Computed values

I-copper tungsten sulfide
functional: r2SCAN+D4
energy of formation: -0.53 eV per atom

ZnBeS2 in Pmn21
functional: r2SCAN+rVV10
energy of formation: -1.08 eV per atom

GeAs2S5 in P6_3/mmc, no. 194
functional: r2SCAN+rVV10
density: 3.94 g/cm³
energy above competing phases: 141 meV/atom
cohesive energy: 3.31 eV/atom
states at Fermi level: 0.10 per eV per atom

BaPdSc2O6 in P2_1/c, no. 14
functional: DFT (r2SCAN)
energy of formation: -2.68 eV per atom